Calculated properties

W2S3Se (Pmn21), I substituting for Se, 1 in 4 by PBE0 (remark: doubtful) => net magnetic moment of the simulation cell (spin only) 1 μ_B
antimony oxybromide (No. 129), neutral Br vacancy, 24-atom simulation cell by DFT-LDA (remark: doubtful) => net magnetic moment of the simulation cell (spin only) 0.070 μ_B, largest local magnetic moment (spin contribution) 0.004 μ_B
Al2Ga2O8Si (No. 8), Hg-for-Al substitution (6-fold site), substituted fraction x = 1/4 by PBEsol+D3(BJ) (remark: doubtful) => net magnetic moment of the simulation cell (spin only) 0.500 μ_B, largest local magnetic moment (spin contribution) 0.108 μ_B
Al6N5P (Cm), neutral Al vacancy (site 1 of 6), 36-atom cell by r²SCAN => net magnetic moment of the simulation cell (spin only) 1 μ_B
MoSe3TeW (No. 156), neutral W vacancy, 24-atom simulation cell by revPBE => net magnetic moment of the simulation cell (spin only) 0.000 μ_B, largest local magnetic moment (spin contribution) 0.000 μ_B
AgLaO2 (No. 194), neutral Ag vacancy, 32-atom simulation cell by GGA-PBE => net magnetic moment of the simulation cell (spin only) 0.934 μ_B, largest local magnetic moment (spin contribution) 0.093 μ_B
AlAsInP (No. 160), neutral In vacancy, 28-atom simulation cell by GGA-PBE (remark: doubtful: the moment doesn't fit the electron count, so bands are partly filled on this k-mesh) => net magnetic moment of the simulation cell (spin only) 0.780 μ_B, largest local magnetic moment (spin contribution) 0.218 μ_B
Ge2Y2Te5 (P-3m1), neutral Y interstitial, 36-atom cell by WC (remark: doubtful) => net magnetic moment of the simulation cell (spin only) 0.000 μ_B, largest local magnetic moment (spin contribution) 0.000 μ_B
Si3Sn (No. 156), P-for-Sn substitution, substituted fraction x = 1/9 by PBE0 (remark: doubtful) => net magnetic moment of the simulation cell (spin only) 1 μ_B
AlCoCu (No. 216), Pb-for-Al substitution, substituted fraction x = 1/8 by GGA-PBE (remark: doubtful) => net magnetic moment of the simulation cell (spin only) 5.855 μ_B
AlGaInN3 (No. 156), C-for-N substitution (next to 3 Ga and 3 In), 16.7% C doping by WC (remark: doubtful) => net magnetic moment of the simulation cell (spin only) 0.180 μ_B, largest local magnetic moment (spin contribution) 0.090 μ_B
Cd2HgS2Se (P3m1), Bi substituting for Se, 1 in 4 by WC (remark: doubtful: the moment doesn't fit the electron count, so bands are partly filled on this k-mesh) => net magnetic moment of the simulation cell (spin only) 0.667 μ_B, largest local magnetic moment (spin contribution) 0.317 μ_B
GaN3ScY (No. 156), C-for-N substitution (next to 3 Ga and 3 Sc), substituted fraction x = 1/12 by mBJ (remark: doubtful) => net magnetic moment of the simulation cell (spin only) 1 μ_B
Ga3InSe4, Hg-for-In substitution in a sheet, substituted fraction x = 1/4 by PBEsol+D3 (remark: doubtful: a missing or small moment may come from starting with too little spin, or none) => net magnetic moment of the simulation cell (spin only) 0.000 μ_B, largest local magnetic moment (spin contribution) 0.000 μ_B
AlN2Sc (No. 160), neutral Al vacancy, 28-atom simulation cell by r²SCAN => net magnetic moment of the simulation cell (spin only) 3 μ_B, largest local magnetic moment (spin contribution) 0.546 μ_B
ScYSi2O7 (C2), neutral Li interstitial, 33-atom cell by GGA-PBE => net magnetic moment of the simulation cell (spin only) 0.928 μ_B, largest local magnetic moment (spin contribution) 0.225 μ_B
alpha-quartz SiO2 (P3221), neutral Si vacancy, 27-atom cell by GGA-PBE => net magnetic moment of the simulation cell (spin only) 4 μ_B, largest local magnetic moment (spin contribution) 0.752 μ_B
GeMg2N4Si (No. 82), neutral Si vacancy, 40-atom simulation cell by GGA-PBEsol => net magnetic moment of the simulation cell (spin only) 4.001 μ_B, largest local magnetic moment (spin contribution) 0.532 μ_B
Sn3GeO8 (Pmmm), neutral Sn vacancy (site 3 of 3), 24-atom cell by DFT-LDA => net magnetic moment of the simulation cell (spin only) 3.955 μ_B, largest local magnetic moment (spin contribution) 0.315 μ_B
CoNiSi8Ti2 (No. 65), Mn-for-Ti substitution, substituted fraction x = 1/4 by GGA-PBE (remark: doubtful) => net magnetic moment of the simulation cell (spin only) 0.000 μ_B, largest local magnetic moment (spin contribution) 0.000 μ_B
β-Ge3N4 (P63/m), neutral Ge vacancy, 28-atom cell by DFT-LDA => net magnetic moment of the simulation cell (spin only) 4 μ_B
CdNiTe4Ti, neutral Cd on the Te site (next to 3 Ni and 3 Ti) in a sheet, 28-atom simulation cell by DFT-LDA (remark: doubtful) => net magnetic moment of the simulation cell (spin only) 0.001 μ_B, largest local magnetic moment (spin contribution) 0.001 μ_B
BC2N (No. 25), neutral N on the B site, 32-atom simulation cell by GGA-PBE => net magnetic moment of the simulation cell (spin only) 1.984 μ_B, largest local magnetic moment (spin contribution) 0.528 μ_B
AlGa2O6Sc (No. 146), Zn-for-Ga substitution (site 2 of 2), substituted fraction x = 1/8 by optB88-vdW => net magnetic moment of the simulation cell (spin only) 1 μ_B, largest local magnetic moment (spin contribution) 0.121 μ_B
wurtzite BAs (P63mc), neutral As vacancy, 36-atom cell by GGA-PBEsol (remark: doubtful: the moment doesn't fit the electron count, so bands are partly filled on this k-mesh) => net magnetic moment of the simulation cell (spin only) 0.564 μ_B, largest local magnetic moment (spin contribution) 0.149 μ_B
TlAlF4 (I4/mcm), Si substituting for Al, 1 in 4 by mBJ (remark: doubtful) => net magnetic moment of the simulation cell (spin only) 0.333 μ_B, largest local magnetic moment (spin contribution) 0.019 μ_B
GaIn3Se4 (No. 156), Bi-for-Se substitution (site 3 of 4), substituted fraction x = 1/16 by PBE+D3 (remark: doubtful: the moment doesn't fit the electron count, so bands are partly filled on this k-mesh) => net magnetic moment of the simulation cell (spin only) 0.555 μ_B, largest local magnetic moment (spin contribution) 0.280 μ_B
Cl2P2TiZr, Bi-for-Ti substitution in a sheet, substituted fraction x = 1/6 by r2SCAN+D3(BJ) => net magnetic moment of the simulation cell (spin only) 1 μ_B, largest local magnetic moment (spin contribution) 0.090 μ_B
manganese monoxide (No. 166), neutral Mn vacancy, 28-atom simulation cell by GGA-PBE (remark: doubtful) => net magnetic moment of the simulation cell (spin only) 3 μ_B
Ga3InSe3Te (No. 156), Cd-for-In substitution, substituted fraction x = 1/4 by optB88-vdW (remark: doubtful: the moment doesn't fit the electron count, so bands are partly filled on this k-mesh) => net magnetic moment of the simulation cell (spin only) 0.556 μ_B, largest local magnetic moment (spin contribution) 0.096 μ_B
NbO4V (No. 44), F-for-O substitution (next to 1 Nb and 2 V), 25% F doping by GGA-PBEsol => net magnetic moment of the simulation cell (spin only) 2.986 μ_B, largest local magnetic moment (spin contribution) 2.254 μ_B
MoVS3Te (P3m1), neutral Te-on-S antisite (site 3 of 3), 24-atom cell by HSE03 => net magnetic moment of the simulation cell (spin only) 2.268 μ_B, largest local magnetic moment (spin contribution) 1.258 μ_B